Calculated properties

an N dangling bond (backed by three Ga) with added F near the interface of Al2SiO5 on GaN(0001), 1.2 Å into the GaN from interface 2, the N face, (000-1), of GaN against Al2SiO5 | HSE (remark: one site in one model; shallow levels aren't counted; a lower structure may be missing; the passivant doesn't stay bonded at the defect; the defect moves or rebonds away from this site; the carrier is trapped on other atoms nearby; its depth differs with its charge) | stable charge state at the VBM of GaN 1 e | lowest-energy charge state with the Fermi level at the GaN CBM -2 e
O-decorated V_N near the interface between Si₃N₄ and the polar GaN surfaces, 1.4 Å into amorphous Si₃N₄ from interface 2 (N face, (0001̄), of GaN) | TASK (remark: one site in one model; shallow levels aren't counted) | stable charge state at the VBM of GaN 1 e | lowest-energy charge state with the Fermi level at the GaN CBM -1 e